Computed values

| Compound | Space group | Case | Method | Largest screened d-shell local moment in the paramagnetic phase [μB] | max. d-shell μ_inst [μB] | Quasi-particle mass in units of the bare band mass |
|---|---|---|---|---|---|---|
| Ni3Rh | Pm-3m | (111) surface plane, 6.2-Å-thick slab | PBEsol+DMFT | 0.436 | 1.236 | 2.144 |
| La2NiN2 | Fmmm | - | PBEsol+DMFT | 0.029 | 0.868 | 1.095 |